First-principles data

formula & symmetry & system & theory & remark & result \\
\hline
Rh in place of one Si atom in the top plane of the Si-terminated PtSi(011) surface & - & axes b < a < c, Rh relaxes off the site & RPBE on rescaled rev-vdW-DF2 geometries & the same calculation in rev-vdW-DF2 missed its lab check on pure metals & substitution energy (Rh taken from solid Rh, Si returned to solid Si) 1.05 eV; segregation energy (from the like site 5.1 Å deep, negative if this site is favored) -0.47 eV \\
F⁻/NH₄⁺-driven aqueous cleavage of the Si-N bond in the SiO_xN_y model cluster Si(OSiH₃)(NH₂)₂-NHSiH₃ & - & 1 M pre-complexed etchant, +3 explicit H2O, associative route & B3LYP-D4/C-PCM & this method missed its lab check; probably overstates the barrier, as another protonated group would leave first; ωB97M-V's Si-N barriers are far below those from measured etch rates & Gibbs energy rise at 25 °C (between the two points that set ωB97M-V's barrier) 46.7 kJ/mol \\
β-Si3N4 & P63/m & O on N's site next to interstitial H, on the N site with 3 Si neighbours at a mean 1.74 Å, net spin 0 μB at charge -2 and 1 μB at charge -3, in a metastable form at charge -2 & r2SCAN + one-dimensional multiphonon theory with HSE06 coupling & it has rearranged away from the named sites; one charge is never the lowest (negative U); the pair isn't bound at some charges; the repulsion is overstated; such values missed their lab check badly, and real capture can be far faster & direct multiphonon capture cross-section at 300 K (electron capture at charge -2) 3e-24 cm² \\
surface-bound SiClF₂ on (210)-oriented HfSi (silicon termination, axial lengths b < c < a) & - & - & rev-vdW-DF2 & this method missed its lab check & formation energy (against HF(g), SiH4(g), HCl(g) and H2(g)) -4.71 eV \\
clean (110) surface of RuO₂ & - & etch step *OH + *OH → *O + H2O(g) (H2O forming from OH and a neighbouring OH; once the site has reacted with 2 HBr), surface area of 1.18 nm² per cell & r2SCAN+rVV10 & r2SCAN+rVV10's magnetism here may be an artefact & O-H distance at the transition state (a bond that the reaction forms) 1.31 Å; O-H distance at the transition state (a bond that the reaction breaks) 1.20 Å; O-Ru distance at the transition state (a bond that the reaction breaks, shorter of two) 2.06 Å; O-Ru distance at the transition state (a bond that the reaction breaks, longer of two) 3.08 Å; lower bound on the transition state's imaginary frequency 1424 cm-1 \\
4H-SiC & P63mc & Cl on C's site next to P on C's site, in its lowest form at each charge & HSE06 & not checked against measurements & change in formation energy at a hydrostatic volume change of -1.5% (charge 0) 568 meV; change in formation energy at a hydrostatic volume change of +1.5% (charge 0) -558 meV; change in formation energy at -2% biaxial strain in the (001) plane (charge 0) 1342 meV; change in formation energy at +2% biaxial strain in the (001) plane (charge 0) -1390 meV; change in formation energy at -1% strain under uniaxial stress along [100] in the most favourable orientation (charge 0) 221 meV; change in formation energy at +1% strain under uniaxial stress along [100] in the most favourable orientation (charge 0) -304 meV \\
a-In-Ga-O (cation ratio In:Ga = 3:1) & - & O atom (bonded to 3 In; 2.55 Å from the defect) at an O vacancy holding two H (charge +2; as one H on metal and a hydroxyl; the missing O was bonded to 3 In and 1 Ga; nearest metals In at 2.1 Å, Ga at 2.2 Å, In at 2.2 Å, In at 2.5 Å and In at 3.4 Å) & LAK on r2SCAN geometries & such values missed their lab check; a learned potential made the glass & quadrupole coupling C_Q of ¹⁷O 5.51 MHz \\
bare CoSi2(111), ending in a Si-Co-Si trilayer & - & Cl atom (bonded to W; Cl-W 2.36 Å) of intact adsorbed WCl5, coverage 0.91 per nm² & PBEsol ΔSCF on r2SCAN+rVV10 geometries & not checked against measurements; may be in another magnetic state; at best metastable, as a reacted form is lower; a charge-transfer final state, so the main line may lie higher & core-level Cl 2p3/2 binding-energy shift (relative to Cl bonded to H in gaseous HCl, after adding the adsorbate-free surface's work function) -4.75 eV \\
amorphous In-Ga-Zn oxide (In:Ga:Zn = 5:1:3) & - & O atom (bonded to 4 In; 3.54 Å from the defect) at interstitial H (charge -1; as a hydroxyl; nearest metals In at 2.5 Å, In at 2.6 Å, In at 2.6 Å, Ga at 2.7 Å and Zn at 3.0 Å) & HSE06 on r2SCAN geometries & such values missed their lab check; a learned potential made the glass; it may ionize in a larger cell; metals trap two of the electrons, and in HSE06 such forms are almost never as stable as charge +1 & quadrupole coupling C_Q of ¹⁷O 3.39 MHz \\
hydroxylated wurtzite ZnO(0001), with 5.6 bridging OH per nm² & - & N atom (in C3H10NOSn; bonded to 2 C and Sn, and to Zn of the surface) of the adsorbed product of the step O-SnMe(NMe2)2* + H2O → O-SnMe(NMe2)(OH)* + HNMe2 (earlier: SnMe(NMe2)3 binds at O-H and loses NMe2 as HNMe2), coverage 0.92 per nm² & r2SCAN ΔSCF on r2SCAN+rVV10 geometries & not checked against measurements; the slab has an unscreened polarization field; the product may have lower forms & core-level N 1s binding-energy shift (relative to N bonded to 2 C and Sn in gaseous SnMe(NMe2)3) -1.46 eV; initial-state part of the N 1s shift (relative to N bonded to 2 C and Sn in gaseous SnMe(NMe2)3) -0.24 eV; final-state (screening) part of the N 1s shift (relative to N bonded to 2 C and Sn in gaseous SnMe(NMe2)3) -1.22 eV \\
a-In–Ga–Zn–O with cation ratio In:Ga:Zn = 2:1:2 & - & O atom (bonded to 1 In and 2 Ga at 1.86 to 2.12 Å), melt-quench model no. 6, without defects & LAK on r2SCAN geometries & such values missed their lab check; a learned potential made the glass & quadrupole coupling C_Q of ¹⁷O 4.05 MHz \\
SiO₂ on the basal planes of 4H-SiC & - & Si atom (bonded to 3 O at 1.64 to 1.66 Å and 1 Si at 2.59 Å; 1.9 Å from the defect's centre; 2.1 Å into the amorphous SiO2 from the interface at the Si face (0001) of 4H-SiC) at an O vacancy with added F (charge -1; 0.8 Å into the amorphous SiO2 from the interface at the Si face (0001) of 4H-SiC) in a stack & r2SCAN ΔSCF on HSE06 geometries & atoms' shifts narrowly missed their lab check; one small model of the interface; the passivant doesn't stay bonded at the defect; the frozen core made Si's shifts 12% too large in test molecules & core-level Si 2p binding-energy shift (relative to the same atom without the defect) -1.36 eV \\
wurtzite AlN & P63mc & Be on Al's site next to Mg on Al's site, in its lowest form at each charge & r²SCAN & not checked against measurements & lowest principal value of the elastic dipole (positive if it expands the crystal) (charge -1, Fermi level at the valence band top) -8.0 eV; middle principal value of the elastic dipole (positive if it expands the crystal) (charge -1, Fermi level at the valence band top) 6.0 eV; highest principal value of the elastic dipole (positive if it expands the crystal) (charge -1, Fermi level at the valence band top) 6.4 eV \\
Cl absorbed interstitially just under the Si-terminated Mo₃Si(110) surface & - & Cl: 1.5 at./nm², strongest-binding site 2.15–4.3 Å deep & rev-vdW-DF2 & - & height of Cl above the clean surface's top atoms -4.02 Å; distance from Cl to the nearest Si 2.07 Å; distance from Cl to the nearest Mo 2.22 Å; Bader charge of Cl -1.07 e \\
Si₃N₄/GaN(11̄00) interface with a nearby nitrogen vacancy & - & 4.4-Å depth into GaN relative to interface 2, bonded to 4 Ga atoms & HSE06 & one site in one model; this method missed its lab check & effective correlation energy U (charge 0) 0.09 eV \\
chlorinated m-HfO₂(1̄11) with 9.2 Cl/nm² & - & reaction Hf* + 4 Cl* + Hacnac(g) → Hf vacancy + HfCl3(acnac)(g) + HCl(g) (acnac = 4-iminopent-2-en-2-olate) at a top Hf atom (originally bonded to 4 O and 3 Cl), surface area of 1.31 nm² per cell & r2SCAN+rVV10 & this method missed its lab check on which materials etch; includes the strain of a crowded layer; may include a rearrangement of the surface & overall reaction energy per atom removed 1.06 eV \\